Relaxed structures from a DFT study of these cases:
- the reaction Zr(CH3CN)* + CH3CN(g) → Zr(CH3CN)2* at a top Zr atom (originally bonded to 6 F; already out on the surface, 6.4 Å from its lattice site) on fluorinated monoclinic ZrO2(-111), with 18.0 F per nm²
- the reaction Zr(CH3CN)2* + 4 F* → Zr vacancy + ZrF4(CH3CN)2(g) at a top Zr atom (originally bonded to 6 F; already out on the surface, 6.4 Å from its lattice site) on fluorinated monoclinic ZrO2(-111), with 18.0 F per nm²
- the reaction Zr* + 4 F* → Zr vacancy + ZrF4(g) at a top Zr atom (originally bonded to 6 F; already out on the surface, 6.4 Å from its lattice site) on fluorinated monoclinic ZrO2(-111), with 18.0 F per nm²
- the reaction Zr* + 4 F* + 2 CH3CN(g) → Zr vacancy + ZrF4(CH3CN)2(g) at a top Zr atom (originally bonded to 6 F; already out on the surface, 6.4 Å from its lattice site) on fluorinated monoclinic ZrO2(-111), with 18.0 F per nm²
- a top Zr atom (originally bonded to 6 F; already out on the surface, 6.4 Å from its lattice site) carrying 1 CH3CN on fluorinated monoclinic ZrO2(-111), with 18.0 F per nm²
- a top Zr atom (originally bonded to 6 F; already out on the surface, 6.4 Å from its lattice site) carrying 2 CH3CN on fluorinated monoclinic ZrO2(-111), with 18.0 F per nm²

They can include metastable forms and reference structures, such as a clean host or a free molecule. Learned potentials proposed many of the starting structures, and made any amorphous part.

A slab (C4F48H6N2O48Zr36), relaxed in r2SCAN+rVV10 with the first 48 atoms held:
144
Lattice="11.9703 0 0 -4.9808 11.1149 0 0 0 30" pbc="T T F"
F 9.416 1.998 6.005
F 3.769 5.708 6.004
F -1.879 9.416 6
F 6.556 1.361 6.582
F 0.907 5.067 6.582
F 7.224 8.771 6.582
F 2.499 2.951 6.812
F 8.819 6.657 6.812
F 3.168 10.36 6.813
F -0.054 2.424 6.918
F 6.268 6.127 6.92
F 0.618 9.832 6.919
F 1.662 0.015 7.116
F 7.983 3.722 7.116
F 2.332 7.427 7.116
F 10.669 0.321 7.457
F 5.018 4.027 7.457
F -0.633 7.733 7.457
Zr 9.733 2.516 7.792
Zr 4.082 6.221 7.793
Zr -1.568 9.925 7.79
O 4.276 0.652 7.855
O -1.375 4.358 7.854
O 4.945 8.062 7.856
Zr 6.382 0.217 8.083
Zr 0.73 3.923 8.081
Zr 7.05 7.628 8.082
Zr 3.832 2.529 8.253
Zr -1.818 6.235 8.253
Zr 4.502 9.94 8.254
F 8.421 0.907 8.529
F 2.77 4.612 8.528
F -2.88 8.319 8.529
Zr 0.496 0.382 8.725
Zr 6.815 4.087 8.724
Zr 1.165 7.793 8.724
F 1.828 2.098 8.913
F 8.149 5.802 8.914
F 2.499 9.507 8.915
O 5.924 2.207 8.965
O 0.273 5.912 8.964
O 6.593 9.617 8.966
O -0.662 2.122 9.224
O 5.658 5.827 9.225
O 0.008 9.533 9.225
O 8.57 3.279 9.473
O 2.92 6.984 9.473
O -2.73 10.69 9.473
O 3.827 2.974 10.208
O -1.803 6.613 10.205
O 4.534 10.384 10.182
O 6.609 0.249 10.498
O 0.985 3.92 10.53
O 7.355 7.659 10.51
O 0.236 0.275 10.813
O 6.539 4.014 10.838
O 0.887 7.702 10.84
Zr 5.49 2.052 11.146
Zr -0.064 5.699 11.131
Zr 6.234 9.42 11.127
O 4.924 7.873 11.219
Zr -0.319 2.288 11.342
Zr 6.036 6.08 11.325
O 4.214 0.471 11.352
Zr 0.374 9.782 11.361
O 9.652 1.743 11.519
Zr 8.595 3.576 11.544
O -1.355 4.107 11.513
Zr 2.962 7.25 11.529
O 4.089 5.449 11.571
O -1.582 9.162 11.595
Zr -2.713 10.968 11.568
Zr 8.395 0.158 11.667
Zr -2.864 7.572 11.739
Zr 2.778 3.877 11.808
O 8.113 5.636 12.03
O 2.435 9.344 12.01
O 1.745 1.953 12.095
O 7.25 1.985 12.329
O 1.706 5.671 12.35
O -3.991 9.388 12.404
O -1.143 6.628 12.641
O 4.467 2.952 12.741
O 5.169 10.313 12.65
O -0.414 1.456 13.366
O 6.108 6.46 13.382
O 0.524 10.213 13.437
O 3.429 7.615 13.563
O 8.624 3.732 13.661
O 8.158 0.117 13.797
O -2.428 11.095 13.757
O -3.183 7.364 13.88
O 2.314 3.676 13.979
F 0.9 7.57 13.959
Zr 2.291 9.28 14.14
Zr 1.394 1.757 14.239
Zr 7.795 5.538 14.171
F 0.019 5.029 14.292
F 6.323 3.883 14.375
Zr 10.361 0.059 14.453
Zr 7.66 2.084 14.457
F 5.566 1.488 14.624
Zr -1.124 6.865 14.608
F 6.38 8.871 14.593
Zr -3.417 9.293 14.729
Zr 4.303 3.429 14.788
Zr 1.922 5.72 14.824
O 4.02 5.407 14.856
O -1.358 8.831 14.872
Zr 4.934 7.252 15.021
O 9.547 1.73 15.191
F 4.114 9.437 15.246
Zr -0.629 10.774 15.177
F -4.597 11.031 15.162
F 3.237 1.729 15.44
F -2.477 5.591 15.495
F 0.524 2.429 15.812
F 6.658 6.085 15.768
F 2.699 7.415 15.827
F 1.113 9.591 15.788
F 0.263 6.611 16.1
F 7.409 0.761 16.179
F -2.446 10.522 16.204
F 7.963 3.164 16.313
F 8.229 8.309 16.341
F 2.058 4.686 16.43
F 5.004 3.339 16.591
F 10.35 0.022 16.685
F 5.029 7.594 16.917
F 4.823 0.252 16.952
Zr 9.055 1.545 17.235
H 1.694 8.283 18.023
F 10.213 2.568 18.328
H 3.323 7.665 18.347
N 3.529 10.762 18.445
H 4.231 1.706 18.605
N 7.297 2.106 18.644
C 3.098 9.701 18.55
C 2.563 8.377 18.677
C 6.185 2.241 18.905
H 4.479 3.405 19.044
C 4.799 2.383 19.246
H 2.274 8.188 19.711
H 4.647 2.132 20.296

A slab (C4F48H6N2O48Zr36), relaxed in r2SCAN+rVV10 with the first 48 atoms held:
144
Lattice="11.9703 0 0 -4.9808 11.1149 0 0 0 30" pbc="T T F"
F 9.416 1.998 6.005
F 3.769 5.708 6.004
F -1.879 9.416 6
F 6.556 1.361 6.582
F 0.907 5.067 6.582
F 7.224 8.771 6.582
F 2.499 2.951 6.812
F 8.819 6.657 6.812
F 3.168 10.36 6.813
F -0.054 2.424 6.918
F 6.268 6.127 6.92
F 0.618 9.832 6.919
F 1.662 0.015 7.116
F 7.983 3.722 7.116
F 2.332 7.427 7.116
F 10.669 0.321 7.457
F 5.018 4.027 7.457
F -0.633 7.733 7.457
Zr 9.733 2.516 7.792
Zr 4.082 6.221 7.793
Zr -1.568 9.925 7.79
O 4.276 0.652 7.855
O -1.375 4.358 7.854
O 4.945 8.062 7.856
Zr 6.382 0.217 8.083
Zr 0.73 3.923 8.081
Zr 7.05 7.628 8.082
Zr 3.832 2.529 8.253
Zr -1.818 6.235 8.253
Zr 4.502 9.94 8.254
F 8.421 0.907 8.529
F 2.77 4.612 8.528
F -2.88 8.319 8.529
Zr 0.496 0.382 8.725
Zr 6.815 4.087 8.724
Zr 1.165 7.793 8.724
F 1.828 2.098 8.913
F 8.149 5.802 8.914
F 2.499 9.507 8.915
O 5.924 2.207 8.965
O 0.273 5.912 8.964
O 6.593 9.617 8.966
O -0.662 2.122 9.224
O 5.658 5.827 9.225
O 0.008 9.533 9.225
O 8.57 3.279 9.473
O 2.92 6.984 9.473
O -2.73 10.69 9.473
O 3.828 2.971 10.216
O -1.8 6.611 10.206
O 4.529 10.393 10.179
O 6.609 0.254 10.501
O 0.985 3.921 10.542
O 7.35 7.665 10.498
O 0.241 0.273 10.798
O 6.536 4.008 10.844
O 0.888 7.698 10.844
Zr -0.066 5.697 11.138
Zr 6.232 9.421 11.111
Zr 5.496 2.059 11.167
O 4.924 7.873 11.215
Zr -0.33 2.288 11.324
Zr 6.033 6.083 11.319
O 4.219 0.472 11.365
Zr 0.378 9.782 11.361
O 9.643 1.746 11.517
O -1.361 4.107 11.526
Zr 2.962 7.256 11.537
Zr -2.705 10.952 11.545
Zr 8.579 3.574 11.568
O 4.079 5.456 11.553
O -1.582 9.159 11.586
Zr 8.383 0.164 11.678
Zr -2.871 7.568 11.732
Zr 2.793 3.889 11.816
O 8.098 5.659 12.014
O 2.427 9.35 12.014
O 1.777 1.94 12.082
O 7.241 1.972 12.37
O 1.706 5.673 12.375
O -3.994 9.393 12.395
O -1.149 6.633 12.643
O 5.148 10.286 12.631
O 4.479 2.988 12.766
O -0.358 1.367 13.273
O 6.057 6.41 13.388
O 0.512 10.19 13.445
O 3.441 7.644 13.567
O 8.55 3.787 13.654
O -2.415 11.105 13.749
O 8.156 0.096 13.821
O -3.202 7.374 13.868
O 2.272 3.641 13.974
F 0.894 7.557 13.975
Zr 1.392 1.719 14.142
Zr 7.751 5.557 14.173
Zr 2.282 9.278 14.153
F -0.022 5.001 14.283
Zr 5.334 11.113 14.429
F 5.475 1.466 14.627
Zr 7.672 2.07 14.564
F 6.33 3.831 14.608
Zr -1.138 6.863 14.607
F 6.355 8.863 14.583
Zr -3.432 9.285 14.724
Zr 4.263 3.4 14.843
Zr 1.882 5.687 14.847
O 9.686 1.84 14.874
O 3.976 5.38 14.876
O -1.374 8.828 14.878
Zr 4.895 7.235 15.064
F -4.587 11.037 15.118
Zr -0.635 10.763 15.181
F 4.104 9.453 15.295
F 3.106 1.741 15.501
F -2.508 5.626 15.486
F 0.158 2.444 15.686
F 6.632 6.119 15.787
F 2.687 7.375 15.831
F 1.114 9.625 15.803
F 0.258 6.567 16.089
F 7.438 0.935 16.162
F -2.467 10.516 16.21
F 8.379 3.27 16.333
F 8.195 8.318 16.336
F 1.981 4.544 16.401
F 10.433 0.271 16.589
F 4.839 3.29 16.68
Zr 10.244 2.415 16.781
F 5.013 7.638 16.928
F 4.775 0.247 16.973
F -1.196 4.154 17.308
H 3.017 1.009 18.202
H 2.983 2.778 18.21
H 2.888 9.915 18.191
N 0.011 1.874 18.269
H 1.479 10.996 18.257
N 9.012 1.648 18.536
C 1.144 1.871 18.468
C 8.289 0.757 18.643
C 2.563 1.883 18.676
C 2.43 10.745 18.737
H 2.786 1.887 19.743
H 2.287 10.461 19.78

A slab (C4F48H6N2O48Zr36), relaxed in r2SCAN+rVV10 with the first 48 atoms held:
144
Lattice="11.9703 0 0 -4.9808 11.1149 0 0 0 30" pbc="T T F"
F 9.416 1.998 6.005
F 3.769 5.708 6.004
F -1.879 9.416 6
F 6.556 1.361 6.582
F 0.907 5.067 6.582
F 7.224 8.771 6.582
F 2.499 2.951 6.812
F 8.819 6.657 6.812
F 3.168 10.36 6.813
F -0.054 2.424 6.918
F 6.268 6.127 6.92
F 0.618 9.832 6.919
F 1.662 0.015 7.116
F 7.983 3.722 7.116
F 2.332 7.427 7.116
F 10.669 0.321 7.457
F 5.018 4.027 7.457
F -0.633 7.733 7.457
Zr 9.733 2.516 7.792
Zr 4.082 6.221 7.793
Zr -1.568 9.925 7.79
O 4.276 0.652 7.855
O -1.375 4.358 7.854
O 4.945 8.062 7.856
Zr 6.382 0.217 8.083
Zr 0.73 3.923 8.081
Zr 7.05 7.628 8.082
Zr 3.832 2.529 8.253
Zr -1.818 6.235 8.253
Zr 4.502 9.94 8.254
F 8.421 0.907 8.529
F 2.77 4.612 8.528
F -2.88 8.319 8.529
Zr 0.496 0.382 8.725
Zr 6.815 4.087 8.724
Zr 1.165 7.793 8.724
F 1.828 2.098 8.913
F 8.149 5.802 8.914
F 2.499 9.507 8.915
O 5.924 2.207 8.965
O 0.273 5.912 8.964
O 6.593 9.617 8.966
O -0.662 2.122 9.224
O 5.658 5.827 9.225
O 0.008 9.533 9.225
O 8.57 3.279 9.473
O 2.92 6.984 9.473
O -2.73 10.69 9.473
O 3.823 2.962 10.214
O -1.795 6.616 10.201
O 4.527 10.392 10.189
O 6.615 0.242 10.498
O 0.984 3.918 10.543
O 7.35 7.668 10.506
O 0.238 0.278 10.81
O 6.539 4.008 10.838
O 0.896 7.703 10.846
Zr -0.061 5.696 11.135
Zr 6.226 9.436 11.142
Zr 5.492 2.052 11.158
O 4.93 7.88 11.235
Zr -0.329 2.296 11.334
Zr 6.036 6.083 11.308
O 4.226 0.471 11.373
Zr 0.392 9.78 11.369
O 9.639 1.744 11.513
Zr 8.581 3.563 11.549
O -1.37 4.111 11.515
O 4.078 5.456 11.526
Zr 2.964 7.252 11.533
Zr -2.699 10.949 11.547
O -1.572 9.158 11.58
Zr 8.392 0.153 11.689
Zr -2.861 7.574 11.721
Zr 2.798 3.891 11.816
O 8.113 5.646 12.003
O 2.456 9.35 12.029
O 1.759 1.934 12.086
O 7.239 1.956 12.339
O 1.711 5.671 12.365
O -3.98 9.389 12.394
O -1.138 6.63 12.636
O 5.17 10.337 12.676
O 4.497 3.019 12.758
O -0.431 1.51 13.332
O 6.05 6.352 13.376
O 0.534 10.163 13.436
O 3.448 7.61 13.558
O 8.537 3.75 13.668
O -2.398 11.108 13.736
O 8.147 0.124 13.888
O -3.183 7.356 13.854
O 2.286 3.641 13.97
F 0.9 7.557 13.966
Zr 1.4 1.72 14.15
Zr 7.767 5.554 14.13
Zr 2.299 9.245 14.17
F 0.003 4.999 14.274
Zr 10.291 0.138 14.489
F 5.432 1.448 14.545
Zr 7.635 2.06 14.522
Zr -1.122 6.851 14.602
F 6.42 8.735 14.584
F 6.345 3.832 14.686
Zr -3.424 9.255 14.73
Zr 4.26 3.4 14.845
O 3.989 5.381 14.884
Zr 1.897 5.692 14.853
O -1.36 8.815 14.879
Zr 4.914 7.242 15.042
F -4.596 10.984 14.975
O 9.562 1.888 15.173
F 4.173 9.435 15.25
Zr -0.638 10.761 15.168
F 3.106 1.753 15.503
F -2.483 5.584 15.458
F 0.25 2.327 15.737
F 6.69 6.133 15.766
F 2.675 7.43 15.796
F 1.163 9.695 15.795
F 0.271 6.565 16.083
F -2.499 10.518 16.186
F 7.203 1.48 16.305
F -3.702 8.26 16.349
F 2.009 4.557 16.397
F 10.587 0.166 16.579
F 4.8 3.341 16.708
F 4.757 0.257 16.928
F 4.988 7.482 16.938
Zr 10.424 2.291 17.096
N 8.474 3.673 17.16
F -0.863 4.036 17.441
C 7.708 4.315 17.732
H 5.755 4.842 18.134
H 6.93 6.169 18.25
N 0.367 1.675 18.265
H 3.411 2.317 18.348
C 6.762 5.112 18.458
H 3.275 0.576 18.569
C 1.477 1.608 18.553
F 9.552 1.708 18.675
C 2.87 1.536 18.889
H 6.877 4.91 19.524
H 3.002 1.665 19.963

A slab (C4F48H6N2O48Zr36), relaxed in r2SCAN+rVV10 with the first 48 atoms held:
144
Lattice="11.9703 0 0 -4.9808 11.1149 0 0 0 30" pbc="T T F"
F 9.416 1.998 6.005
F 3.769 5.708 6.004
F -1.879 9.416 6
F 6.556 1.361 6.582
F 0.907 5.067 6.582
F 7.224 8.771 6.582
F 2.499 2.951 6.812
F 8.819 6.657 6.812
F 3.168 10.36 6.813
F -0.054 2.424 6.918
F 6.268 6.127 6.92
F 0.618 9.832 6.919
F 1.662 0.015 7.116
F 7.983 3.722 7.116
F 2.332 7.427 7.116
F 10.669 0.321 7.457
F 5.018 4.027 7.457
F -0.633 7.733 7.457
Zr 9.733 2.516 7.792
Zr 4.082 6.221 7.793
Zr -1.568 9.925 7.79
O 4.276 0.652 7.855
O -1.375 4.358 7.854
O 4.945 8.062 7.856
Zr 6.382 0.217 8.083
Zr 0.73 3.923 8.081
Zr 7.05 7.628 8.082
Zr 3.832 2.529 8.253
Zr -1.818 6.235 8.253
Zr 4.502 9.94 8.254
F 8.421 0.907 8.529
F 2.77 4.612 8.528
F -2.88 8.319 8.529
Zr 0.496 0.382 8.725
Zr 6.815 4.087 8.724
Zr 1.165 7.793 8.724
F 1.828 2.098 8.913
F 8.149 5.802 8.914
F 2.499 9.507 8.915
O 5.924 2.207 8.965
O 0.273 5.912 8.964
O 6.593 9.617 8.966
O -0.662 2.122 9.224
O 5.658 5.827 9.225
O 0.008 9.533 9.225
O 8.57 3.279 9.473
O 2.92 6.984 9.473
O -2.73 10.69 9.473
O 3.848 2.974 10.214
O -1.794 6.641 10.201
O 4.516 10.359 10.203
O 6.639 0.254 10.511
O 7.336 7.665 10.499
O 1.011 3.945 10.552
O 0.237 0.277 10.827
O 0.89 7.691 10.845
O 6.543 3.994 10.85
Zr -0.068 5.712 11.143
Zr 6.227 9.434 11.129
Zr 5.521 2.044 11.159
O 4.24 0.462 11.344
Zr -0.29 2.346 11.316
Zr 6.035 6.076 11.327
O 4.929 7.88 11.288
Zr 0.379 9.777 11.346
O -1.39 4.152 11.416
O 9.644 1.739 11.482
O 4.078 5.452 11.546
Zr -2.691 10.946 11.533
Zr 8.599 3.554 11.558
Zr 2.961 7.248 11.553
O -1.587 9.143 11.576
Zr 8.414 0.164 11.718
Zr -2.877 7.556 11.728
Zr 2.803 3.878 11.812
O 1.864 1.895 12.019
O 8.086 5.645 12.025
O 2.404 9.334 12.031
O 7.254 1.934 12.407
O 1.708 5.669 12.396
O -4.013 9.359 12.409
O -1.171 6.623 12.661
O 5.218 10.391 12.702
O 4.506 2.974 12.768
O -0.339 2.052 13.273
O 6.026 6.33 13.414
O 0.421 10.117 13.441
O 3.435 7.665 13.61
O 8.592 3.747 13.662
O -2.437 11.074 13.712
O -3.242 7.352 13.876
O 3.093 11.108 13.877
O 2.281 3.613 13.968
F 0.845 7.492 14.017
Zr 1.353 1.744 14.09
Zr 7.745 5.51 14.175
Zr 2.148 9.212 14.166
F -0.083 4.96 14.291
F 5.496 1.394 14.632
Zr 7.717 2.033 14.58
F 6.362 3.766 14.63
Zr -1.189 6.853 14.628
F 6.167 8.808 14.639
Zr -3.52 9.28 14.666
Zr 5.072 10.8 14.652
F -4.785 11.035 14.694
Zr 4.289 3.324 14.816
O 9.717 1.634 14.917
O 3.931 5.285 14.896
Zr 1.808 5.575 14.893
O -1.47 8.817 14.944
Zr 4.829 7.095 15.102
Zr -0.743 10.749 15.163
F 3.131 1.709 15.46
F 9.419 5.631 15.525
F 3.861 9.374 15.525
F 0.257 2.262 15.829
F 6.617 6.03 15.803
F 1.015 9.618 15.813
F 2.632 7.211 15.871
F 0.182 6.503 16.117
F -2.697 10.594 16.122
F 7.42 0.967 16.223
F 8.487 3.238 16.273
F 8.03 8.368 16.295
F 1.904 4.433 16.437
F 10.536 0.146 16.699
F 4.874 3.223 16.679
Zr 10.333 2.313 16.787
F 4.595 0.165 16.991
F 4.979 7.522 16.953
F -1.126 4.078 17.231
H 2.994 1.029 18.207
H 2.923 2.8 18.267
N -0.016 1.833 18.415
H 5.922 2.238 18.359
N 8.976 1.854 18.549
H 6.164 0.509 18.594
C 1.122 1.846 18.58
C 2.548 1.882 18.727
C 7.856 1.679 18.753
C 6.455 1.494 18.963
H 2.817 1.86 19.783
H 6.214 1.606 20.021

A slab (C4F48H6N2O48Zr36), relaxed in r2SCAN+rVV10 with the first 48 atoms held:
144
Lattice="11.9703 0 0 -4.9808 11.1149 0 0 0 30" pbc="T T F"
F 9.416 1.998 6.005
F 3.769 5.708 6.004
F -1.879 9.416 6
F 6.556 1.361 6.582
F 0.907 5.067 6.582
F 7.224 8.771 6.582
F 2.499 2.951 6.812
F 8.819 6.657 6.812
F 3.168 10.36 6.813
F -0.054 2.424 6.918
F 6.268 6.127 6.92
F 0.618 9.832 6.919
F 1.662 0.015 7.116
F 7.983 3.722 7.116
F 2.332 7.427 7.116
F 10.669 0.321 7.457
F 5.018 4.027 7.457
F -0.633 7.733 7.457
Zr 9.733 2.516 7.792
Zr 4.082 6.221 7.793
Zr -1.568 9.925 7.79
O 4.276 0.652 7.855
O -1.375 4.358 7.854
O 4.945 8.062 7.856
Zr 6.382 0.217 8.083
Zr 0.73 3.923 8.081
Zr 7.05 7.628 8.082
Zr 3.832 2.529 8.253
Zr -1.818 6.235 8.253
Zr 4.502 9.94 8.254
F 8.421 0.907 8.529
F 2.77 4.612 8.528
F -2.88 8.319 8.529
Zr 0.496 0.382 8.725
Zr 6.815 4.087 8.724
Zr 1.165 7.793 8.724
F 1.828 2.098 8.913
F 8.149 5.802 8.914
F 2.499 9.507 8.915
O 5.924 2.207 8.965
O 0.273 5.912 8.964
O 6.593 9.617 8.966
O -0.662 2.122 9.224
O 5.658 5.827 9.225
O 0.008 9.533 9.225
O 8.57 3.279 9.473
O 2.92 6.984 9.473
O -2.73 10.69 9.473
O 3.843 2.964 10.202
O -1.814 6.653 10.203
O 4.535 10.386 10.199
O 6.671 0.243 10.538
O 0.992 3.935 10.521
O 7.344 7.637 10.565
O 0.225 0.303 10.826
O 6.551 4.002 10.823
O 0.894 7.71 10.839
Zr 5.538 2.026 11.13
Zr -0.108 5.746 11.158
Zr 6.232 9.429 11.16
O 4.245 0.464 11.268
Zr -0.266 2.357 11.286
O 4.909 7.87 11.252
Zr 0.391 9.781 11.341
O -1.4 4.151 11.359
Zr 6.036 6.077 11.356
Zr 8.615 3.556 11.486
Zr 2.962 7.242 11.53
Zr -2.693 10.985 11.547
O 9.738 1.752 11.616
O 4.083 5.43 11.598
O -1.566 9.165 11.584
Zr 8.467 0.139 11.759
Zr 2.777 3.855 11.794
Zr -2.844 7.585 11.799
O 1.729 1.92 12.086
O 8.094 5.565 12.107
O 2.452 9.303 12.062
O 1.668 5.666 12.349
O 7.337 1.997 12.351
O -3.957 9.416 12.376
O 4.485 2.886 12.69
O -1.174 6.62 12.684
O 5.197 10.31 12.698
F -0.259 2.623 13.396
O 6.057 6.511 13.405
O 0.493 10.196 13.402
O 3.308 7.454 13.633
O 2.727 0.097 13.671
F 8.878 3.697 13.699
O 8.12 0.028 13.871
O 2.445 3.732 13.934
O -3.257 7.438 13.916
F 0.793 7.569 14.102
Zr 7.68 5.542 14.195
Zr 2.184 9.214 14.171
Zr 1.461 1.776 14.304
O 6.494 3.874 14.259
O 0.238 0.119 14.397
Zr 7.575 2.013 14.515
F 0.005 5.229 14.542
Zr 4.563 3.387 14.671
Zr 2.022 5.714 14.677
Zr -1.255 6.975 14.743
F 6.278 8.861 14.671
Zr -3.512 9.472 14.666
Zr 5.267 10.898 14.728
O 5.68 1.457 14.782
O -1.457 8.984 14.824
F 9.683 1.724 14.978
O 4.112 5.34 15.058
Zr 4.88 7.202 15.146
Zr -0.653 10.898 15.051
F 3.981 9.29 15.327
F 3.292 1.853 15.419
F 9.367 5.544 15.467
F 6.679 6.234 15.83
F 1.014 9.72 15.8
F 2.561 7.394 15.867
F 0.686 2.375 15.951
F -2.57 10.812 16.078
F 7.644 0.643 16.26
F -3.792 8.56 16.33
F 7.572 3.027 16.406
F 1.81 4.917 16.395
F -0.352 7.013 16.465
F 5.632 10.784 16.623
F 5.096 3.132 16.774
F 4.905 7.536 17.035
F 4.817 0.49 17.052
Zr 6.402 1.71 17.598
H -0.468 2.433 17.775
H 1.275 7.735 18.063
H 3.025 7.922 18.3
N 8.532 1.844 18.523
H 11.489 0.86 18.577
C 9.68 1.856 18.579
C 11.113 1.883 18.636
N 1.762 10.761 18.603
C 2.042 8.194 18.695
C 1.891 9.619 18.654
F 5.885 2.339 19.301
H -0.53 2.359 19.561
H 1.94 7.841 19.722

A slab (C4F48H6N2O48Zr36), relaxed in r2SCAN+rVV10 with the first 48 atoms held:
144
Lattice="11.9703 0 0 -4.9808 11.1149 0 0 0 30" pbc="T T F"
F 9.416 1.998 6.005
F 3.769 5.708 6.004
F -1.879 9.416 6
F 6.556 1.361 6.582
F 0.907 5.067 6.582
F 7.224 8.771 6.582
F 2.499 2.951 6.812
F 8.819 6.657 6.812
F 3.168 10.36 6.813
F -0.054 2.424 6.918
F 6.268 6.127 6.92
F 0.618 9.832 6.919
F 1.662 0.015 7.116
F 7.983 3.722 7.116
F 2.332 7.427 7.116
F 10.669 0.321 7.457
F 5.018 4.027 7.457
F -0.633 7.733 7.457
Zr 9.733 2.516 7.792
Zr 4.082 6.221 7.793
Zr -1.568 9.925 7.79
O 4.276 0.652 7.855
O -1.375 4.358 7.854
O 4.945 8.062 7.856
Zr 6.382 0.217 8.083
Zr 0.73 3.923 8.081
Zr 7.05 7.628 8.082
Zr 3.832 2.529 8.253
Zr -1.818 6.235 8.253
Zr 4.502 9.94 8.254
F 8.421 0.907 8.529
F 2.77 4.612 8.528
F -2.88 8.319 8.529
Zr 0.496 0.382 8.725
Zr 6.815 4.087 8.724
Zr 1.165 7.793 8.724
F 1.828 2.098 8.913
F 8.149 5.802 8.914
F 2.499 9.507 8.915
O 5.924 2.207 8.965
O 0.273 5.912 8.964
O 6.593 9.617 8.966
O -0.662 2.122 9.224
O 5.658 5.827 9.225
O 0.008 9.533 9.225
O 8.57 3.279 9.473
O 2.92 6.984 9.473
O -2.73 10.69 9.473
O 3.843 2.966 10.192
O -1.816 6.652 10.204
O 4.535 10.386 10.202
O 6.672 0.239 10.535
O 0.989 3.935 10.516
O 7.345 7.64 10.57
O 0.224 0.298 10.828
O 6.551 4.002 10.822
O 0.895 7.713 10.841
Zr 5.541 2.023 11.117
Zr -0.109 5.749 11.16
Zr 6.235 9.429 11.163
O 4.245 0.462 11.267
Zr -0.268 2.353 11.286
O 4.91 7.871 11.253
Zr 0.39 9.782 11.345
O -1.398 4.149 11.364
Zr 6.035 6.078 11.36
Zr 8.617 3.555 11.482
Zr 2.961 7.244 11.532
O 9.739 1.748 11.613
O 4.082 5.433 11.6
O -1.567 9.165 11.582
Zr -2.69 10.983 11.552
Zr 8.468 0.134 11.765
Zr 2.766 3.859 11.775
Zr -2.841 7.584 11.805
O 1.727 1.916 12.081
O 8.096 5.565 12.105
O 2.454 9.31 12.065
O 7.342 1.988 12.335
O 1.666 5.671 12.348
O -3.953 9.417 12.387
O 4.464 2.883 12.65
O -1.165 6.626 12.685
O 5.196 10.309 12.707
F -0.269 2.591 13.4
O 6.062 6.526 13.413
O 0.492 10.184 13.41
O 3.301 7.467 13.633
O 2.733 0.097 13.691
F 8.882 3.686 13.693
O 8.113 0.029 13.903
O 2.438 3.724 13.916
O -3.254 7.434 13.922
O 6.473 3.877 14.177
Zr 7.678 5.526 14.19
F 0.804 7.556 14.173
Zr 2.183 9.219 14.173
Zr 1.467 1.771 14.302
O 0.254 0.104 14.42
Zr 7.561 2.018 14.495
F 0.002 5.223 14.545
Zr 4.548 3.38 14.611
O 5.657 1.473 14.706
Zr 2.022 5.701 14.695
F 6.293 8.853 14.693
Zr -3.486 9.47 14.669
Zr 5.281 10.885 14.737
Zr -1.258 6.973 14.754
O -1.442 8.985 14.822
F 9.663 1.697 15.007
O 4.119 5.329 15.022
Zr 4.869 7.195 15.143
Zr -0.623 10.909 15.094
F 3.983 9.287 15.332
F 3.293 1.86 15.433
F 9.347 5.541 15.478
F 6.67 6.171 15.843
F 1.035 9.736 15.81
F 2.641 7.323 15.902
F 0.682 2.353 15.95
F -2.522 10.794 16.115
F 7.676 3.136 16.272
F -3.756 8.53 16.344
F 7.504 0.747 16.378
F 1.825 4.843 16.38
F -0.44 6.962 16.501
F 5.634 10.773 16.637
F 5.079 3.21 16.731
F 5 7.562 17.026
F 4.958 0.578 17.054
Zr 6.43 1.96 17.644
H -0.423 2.476 17.804
H 8.085 6.817 18.015
H 11.533 0.843 18.468
N 8.58 1.838 18.508
C 9.729 1.84 18.56
C -0.81 1.857 18.619
N 6.752 4.056 18.597
H 6.445 7.158 18.552
C 7.009 5.175 18.677
C 7.338 6.567 18.772
F 5.945 1.439 19.392
H -0.478 2.254 19.578
H 7.722 6.793 19.766
